Task: estimate the HSE06 on r2SCAN+rVV10 geometries result for wurtzite AlN with 8.33% Zn and 8.33% Hf on the cation sublattice ((0001)-oriented film at +3% epitaxial strain, biaxial, one Al40Zn4Hf4N48 special quasirandom structure, uniform switching through the hexagonal layered (h-BN-type) phase).
Answer: theoretical band gap (at the transition state) 3.39 eV

Task: estimate the LAK on r2SCAN geometries result for a Zn atom (bonded to 4 O; 3.37 Å from the defect) at an O vacancy holding one H (charge +1; as H on metal; the missing O was bonded to 2 Ga and 2 Zn; nearest metals Zn at 1.7 Å, Ga at 1.9 Å, Ga at 2.3 Å, Zn at 2.4 Å and Ga at 3.4 Å) in amorphous phase of In-Ga-Zn-O with 1:3:2 cation stoichiometry (remark: such values missed their lab check; a learned potential made the glass; the sign means little, as η is near 1).
Answer: ⁶⁷Zn quadrupolar coupling constant C_Q 25.6 MHz

Task: estimate the r²SCAN result for an O atom (neighbours Ga at 1.88 Å (which has 4 O), Ga at 1.92 Å (4 O), In at 2.21 Å (5 O), In at 2.38 Å (5 O); 2.46 Å from the defect) at an O vacancy holding one H (charge +1; as H on metal; the missing O was bonded to 1 In, 2 Ga and 1 Zn; nearest metals Ga at 1.9 Å, In at 2.4 Å, Zn at 2.5 Å, Ga at 2.6 Å and Ga at 3.5 Å) in amorphous phase of In-Ga-Zn-O with 3:2:1 cation stoichiometry (remark: such values missed their lab check; a learned potential made the glass).
Answer: nuclear quadrupole coupling constant C_Q of ¹⁷O -2.95 MHz and EFG asymmetry parameter η 0.46

Q: What does HSE06 on r2SCAN geometries give for an O atom (bonded to 2 In and 1 Zn at 1.93 to 2.10 Å) in amorphous phase of In-Ga-Zn-O with 4:1:1 cation stoichiometry (melt-quench model no. 7, without defects) (remark: such values missed their lab check; a learned potential made the glass)?
A: The nuclear quadrupole coupling constant C_Q of ¹⁷O is 4.94 MHz.

Task: estimate the RPBE ΔSCF on r2SCAN+rVV10 geometries result for a surface Ni atom (bonded to H and 9 Ni; level with the adsorbate-free surface's top heavy atom; one of 4 alike) beside the adsorbed product of the step H2 → H* + H* (H2 dissociates at a bond to H) on bare Ni(111) surface (surface coverage 1.20 nm⁻²) (remark: its calibration, in a metal, may not carry over; the product may have lower forms; about the mean of a spin-split line).
Answer: E_B(Ni 2p3/2) (E_F = 0, calibrated to one experimental line) 851.87 eV

Q: What does HSE06 on r2SCAN geometries give for an O atom (bonded to 2 In and 2 Zn; 2.92 Å from the defect) at interstitial H (charge -1; as H on metal; nearest metals Zn at 1.6 Å, Ga at 1.8 Å, In at 3.1 Å, In at 3.3 Å and In at 3.3 Å) in amorphous In-Ga-Zn oxide (In:Ga:Zn = 3:1:1) (remark: such values missed their lab check; a learned potential made the glass; usually not the lowest form at this charge)?
A: The nuclear quadrupole coupling constant C_Q of ¹⁷O is 2.33 MHz.

Task: estimate the r2SCAN+rVV10 on rescaled r2SCAN geometries result for F trapped at a vacancy in Re [P63/mmc] (vacancies in equilibrium, under 1 bar of F2, if no compound forms) (remark: not checked against measurements).
Answer: log₁₀ solubility of F (F/host atomic ratio) at 100 °C -24.7, log₁₀ solubility of F (F/host atomic ratio) at 400 °C -15.5 and log₁₀ solubility of F (F/host atomic ratio) at 800 °C -11.1

Task: estimate the ωB97M-V/SMD//B3LYP-D4 with no outer waters result for [Ru(C2H8N2)(OH)(H2O)3]⁺ in aqueous solution (octahedral, singlet, ligand bound by 2 amine N; ligand, in any protonation state: ethylenediamine).
Answer: highest occupied molecular orbital (HOMO) energy -7.145 eV, LUMO energy (may be a diffuse state) 0.561 eV, solvation energy from a continuum solvent model -322.7 kJ mol⁻¹ and dipole moment (origin at the center of mass) 6.93 D

Q: What does HSE06 + one-dimensional multiphonon theory give for a manganese atom occupying a tin lattice site in rutile O2Sn [P4_2/mnm] (μ_tot(q = 0) = 3 μB, μ_tot(q = -1) = 4 μB) (remark: the carrier changes its orbital on the way; such values missed their lab check badly, and real capture can be far faster)?
A: The electron-capture cross section of the 0 charge state at 300 K, direct multiphonon process is 1.2e-16 cm², the electron-capture cross section of the 0 charge state at 150 K, direct multiphonon process is 7.9e-17 cm², the electron-capture cross section of the 0 charge state at 450 K, direct multiphonon process is 1.7e-16 cm², the direct multiphonon rate coefficient for electron capture at T = 300 K into the defect with initial charge q = 0 is 2.9e-09 cm³/s and the E_σ for electron capture near 300 K, initial charge state q = 0 is 0.02 eV.

Task: estimate the DD-PBE0 on HSE06 geometries result for a copper atom occupying a silicon lattice site in 3C-CSi [F-43m] (3C polytype, charge -2, spin 1/2, about C1 symmetry, nucleus: C with 4 Si at 1.87 to 1.91 Å, 4.76 Å from the atom with the most spin, the higher in isotropic coupling's size of 2 such).
Answer: A_iso(¹³C) 9.39 MHz, ¹³C anisotropic hyperfine parameter b (A∥ = a + 2b) 1.91 MHz and site spin magnetisation (Voronoi-cell integration) 0.017 electrons

Task: estimate the r2SCAN on HSE06 geometries result for a pair made of a lithium atom occupying a zinc lattice site and an aluminum atom occupying a zinc lattice site in GaInO4Zn [P2/m] (Ga and Zn ordered in rows, charge +1, spin 1/2, about C1 symmetry, nucleus: Al with 5 O at 1.80 to 2.09 Å, part of the defect, 4.14 Å from the atom with the most spin) (remark: the isotropic part lacks core polarization).
Answer: isotropic hyperfine parameter a for ²⁷Al -0.76 MHz and ²⁷Al dipolar hyperfine coupling b (A_∥ = a_iso + 2b) 0.23 MHz

Task: estimate the RPBE ΔSCF on r2SCAN+rVV10 geometries result for a surface Ta atom (bonded to 10 Ta, and to S of the adsorbate; level with the adsorbate-free surface's top heavy atom; one of 3 alike) beside reacted H2S (split into S (on Ta) and 2 × H (on Ta)) on bare Ta(110) surface (surface coverage 0.81 nm⁻²) (remark: other products may be lower).
Answer: E_B(Ta 4f7/2) (E_F = 0, calibrated to one experimental line) 21.93 eV and Ta 4f7/2 chemical shift referenced to the substrate's own Ta 4f7/2 line 0.36 eV